Simulation summary

Crystal	Space group	Method	Average volume per atom [Å³/atom]
HfNiSi	F-43m	r²SCAN	15.9
La5AgSi3	P-62m	r²SCAN	28.0
Mn2Si	Immm	r²SCAN	12.7
CaAuZn2Si	I4mm	r²SCAN	18.7
Mg2IrIn	P63/mmc	r²SCAN	19.2
Tl2BaSn2S4	C2/m	r2SCAN+rVV10	29.3
Pb6As2PI3	C2/m	r2SCAN+rVV10	32.1
Zr2V3W	R-3m	r²SCAN	17.1